According to r2SCAN+U, the (010) face of Co(VO)2(PO4)2 (P21/c, #14) (outermost layer P, subsurface CoO4, from the bulk band edges) has an electron affinity of 4.63 eV.
According to hybrid DFT (HSE06), the (001) face of ordered Hf0.875Ti0.125O2 (P-1, #2) (outermost layer 2 O, subsurface HfTi, from the bulk band edges) has an electron affinity of 3.11 eV.